| Formula | Space group | System | Functional | Remark | Result |
|---|---|---|---|---|---|
| the aqueous equilibrium [Au(C2HO4)(H2O)] ⇌ [Au(C2O4)(H2O)]⁻ + H⁺ | - | ligand, in any protonation state: oxalate | r2SCAN-D4/SMD//B3LYP-D4 with no outer waters and a literature proton hydration energy | the same calculation in ωB97M-V/SMD missed its lab check; the method's mean absolute error on like measurements is 4.0 log units | acidity constant pK_a at 25 °C 3.2 |
| AlN | - | lithium at the aluminum position paired with oxygen at the nitrogen position, charge +1, spin 1, about Cs symmetry, nucleus: Al with 4 N at 1.87 to 1.89 Å, 1.89 Å from the atom with the most spin, mean of 2 alike, the higher in isotropic coupling's size of 2 such | HSE06 | - | ²⁷Al C$_Q$ 3.78 MHz; EFG asymmetry (V$_{xx}$ − V$_{yy}$)/V$_{zz}$ 0.36; net unpaired spin inside the atomic Voronoi polyhedron -0.003 electrons; s-projected spin magnetization within the atom's PAW sphere -0.003 electrons; atomic p spin population ρ$_p$ (PAW sphere) -0.005 electrons; atomic d spin population ρ$_d$ (PAW sphere) 0.004 electrons |
| a single Ir adatom at a B step (with a triangular microfacet) of Zr(0001) | - | - | transition-state theory on RPBE with PBEsol's prefactor | the same calculation in r2SCAN+rVV10 missed its lab check on barriers; the program warned about an electronic state; the slab's magnetism may be an artefact; the prefactor is assumed, and may be tenfold off | Γ$_{ex}$ per path for step descent at 25 °C 380000 s⁻¹; Γ$_{ex}$ per path for step descent at 100 °C 9.1e+06 s⁻¹; Γ$_{ex}$ per path for step descent at 250 °C 3.4e+08 s⁻¹; Γ$_{ex}$ per path for step descent at 400 °C 2.5e+09 s⁻¹ |
| sigma-5 (310)[001] symmetric tilt grain boundary in fcc Cu with Be impurity | - | one impurity atom per 0.81 nm² | r2SCAN | not checked against measurements | solute segregation energy at the as-cleaved fracture surface, no redistribution to more stable sites, relative to a substitutional site in bulk Cu (negative means attraction to the surface) -0.02 eV |
| Mg at the (21-31) twin boundary in hcp Ru | - | one solute atom per 0.93 nm² | r2SCAN | only its sign was checked against measurements; the host has moments that may be an artifact | effect of solute on work of separation, per solute atom, Rice-Wang (positive = cohesion-enhancing, negative = embrittling), ground-state solute site on either fracture surface -1.59 eV; ΔW$_{sep}$ (solute at its lowest-energy fracture-surface site) -0.27 J m-2 |
| amorphous In-Ga-Zn oxide (In:Ga:Zn = 1:4:1) | - | Ga atom (bonded to 4 O; 2.46 Å from the defect) at interstitial H (charge +1; as a hydroxyl; nearest metals Zn at 2.4 Å, Ga at 2.5 Å, Ga at 2.5 Å, In at 2.7 Å and In at 2.8 Å) | r2SCAN | such values missed their lab check; a learned potential made the glass | quadrupole interaction constant C_Q of the ⁷¹Ga nucleus 26.4 MHz; electric-field-gradient (EFG) asymmetry η 0.73 |
| the gas-phase dissociation CoCp(CO)(py) → Co(CO)(py) + Cp | - | py: pyridine | B2GP-PLYP-D3(BJ)//ωB97X-D3(BJ) | not checked against measurements; a ground state's spin is unsure; spin-contaminated; an electronic state is unsure | 0 K bond dissociation energy 2.77 eV |
| dissociative electron attachment to gas-phase NbF$_5$(THF) yielding F⁻ and NbF$_4$(THF) | - | thf: tetrahydrofuran | PBE0-D3(BJ)//ωB97X-D3(BJ) | not checked against measurements | thermochemical threshold at 0 K 2.07 eV |
| Co | P6$_3$/mmc | (0 1 $\bar{1}$ 10) facet, unreconstructed (0001) vicinal | RPBE on rescaled PBEsol geometries | not checked against measurements | surface energy γ 2.1 J m-2 |
| clean (110) surface of molybdenum | - | band of the C-H stretch of CH bonded to two C and Mo (the higher in wavenumber of 2 such; 2 modes per cell) at the reacting site after the step aniline → NHPh* + H* (aniline dissociates at a bond to H), A$_{cell}$ = 1.1 nm² | rev-vdW-DF2 | such values missed their lab check in r2SCAN+rVV10; the product may have lower forms | intensity-weighted harmonic frequency ΣI_iω_i/ΣI_i 3067 1/cm |
| non-crystalline In–Ga–Zn oxide with [In]:[Ga]:[Zn] = 1:3:6 | - | In atom (with a share of the trapped electrons; neighbours O at 2.06, 2.13 and 2.15 Å; nearest metal In at 2.84 Å; 3.14 Å from the defect) at interstitial H (charge -1; as a hydroxyl; nearest metals Zn at 2.5 Å, Zn at 2.6 Å, In at 2.7 Å, In at 2.8 Å and In at 3.1 Å) | HSE06 ΔSCF on r2SCAN geometries | not checked against measurements; a learned potential made the glass; metals trap two of the electrons, and in HSE06 such forms are almost never as stable as charge +1; without the cell's charged background, about 0.2 eV higher per unit of positive charge | XPS chemical shift ΔE$_b$ of the In 3d level relative to its mean in the defect-free film -0.14 eV |
| TiO$_2$(101) (anatase, clean surface) | - | surface Ti atom (bonded to 5 O, and to F of the adsorbate; 0.7 Å below the adsorbate-free surface's top heavy atom) beside intact adsorbed XeF2, θ = 0.86 nm⁻² | r2SCAN ΔSCF on r2SCAN+rVV10 geometries | its lab check passed, but had no case like this; at best metastable, as a reacted form is lower; less sure for a transition metal in a compound | Ti 2p3/2 chemical shift referenced to the substrate's own Ti 2p3/2 line 0.07 eV; initial-state contribution to the substrate-referenced titanium 2p3/2 binding-energy shift -0.15 eV; final-state (screening) contribution to the Ti 2p3/2 binding energy shift from the substrate line 0.22 eV |
| reaction Al(CH3)2Cl* → Al(CH3)2* + Cl* on Al-terminated γ-TiAl(110) precovered with 4.4 N(CH3)2 per nm² | - | lateral cell area: 1.37 nm² | harmonic transition-state theory on rev-vdW-DF2 | this method missed its lab check on clean surfaces' barriers; the saddle has no imaginary mode on a rigid slab; the layer rearranges into a higher form than its reference, and a lower one may exist; may be too fast, as any rise to the separated fragments isn't counted | log10(k$_f$/s⁻¹) at 200 °C 0.5; log10(k$_f$/s⁻¹) at 300 °C 2.1; log10(k$_f$/s⁻¹) at 400 °C 3.2; log10 of the probability of reaction per impinging gas molecule at 300 °C, provided the layer does not block it -10.8 |
| Ge+Ce co-substituted Hf$_{0.5}$Zr$_{0.5}$O$_2$ with the tetragonal P42/nmc structure (cation-site fractions: 3.12% Ge, 3.12% Ce) | - | fully relaxed, single Hf$_{15}$Zr$_{15}$GeCeO$_{64}$ SQS | PBEsol | not checked against measurements | average high-frequency dielectric constant ε$_∞$ 5.45 |
| amorphous Al2O3 between W(110) electrodes with 6.2 more O per nm² | - | W atom (bonded to 2 O at 2.06 to 2.14 Å, 1 N at 2.13 Å and 6 W at 2.69 to 3.24 Å; bonded to the added N; in the electrode's outer plane) at N on O's site (1.2 Å outside the electrode's outer plane) in a stack | r2SCAN ΔSCF | atoms' shifts narrowly missed their lab check; one small model of the interface; the stack has a lower, rebuilt form | Fermi-level-referenced W 4f7/2 binding energy (calibrated with one measured line) 31.61 eV; W 4f CLS vs. the average BE in the defect-free electrode interior 0.50 eV |
| CoSi | P2$_1$3 | suspended (100)-oriented film, 3.07 nm in thickness,, 56 atomic planes, top and bottom Co/Si-terminated and truncated 1.32 Å above the next Co/Si plane | RPBE on rescaled r2SCAN geometries | functionals differ widely on its moments | max. site magnetic moment 0.82 Bohr magnetons; algebraically smallest magnetic moment on any atom (largest moment defined as positive) -0.03 Bohr magnetons; net total of the atom-resolved magnetic moments (56-atom cell) 2.82 Bohr magnetons |